Computed values

GGA-PBE run on Hf3ZrN4 in Pm-3m finished: average DOS within approximately ±0.4 eV of the Fermi level = 0.307 states/eV per atom
PW91 run on Ta2WC3 in P21/m, neutral W vacancy, 24-atom cell finished: average DOS within approximately ±0.4 eV of the Fermi level = 0.296 states/eV per atom